PBE gives orthorhombic Pt4PdLa in Cmmm a density of states within about 0.4 eV of the Fermi level of 0.678 states/eV per atom.